Crystal; System; Method; Remark; (2+/0) level's depth below the conduction band minimum [eV]; (2+/0) level relative to the valence band maximum [eV]
peroxo species hosting self-trapped holes (charge state +2) in amorphous InGaZnO4 from a 3 K/ps quench; within a few angstroms of a valence-band-edge oxygen atom, originally with one gallium neighbor at 1.82 Å and zinc neighbors at 1.98, 2.02 and 2.11 Å; HSE06; "a learned potential made the glass; not checked against measurements, and a related check on crystals missed; one site in one model"; 1.65; 0.93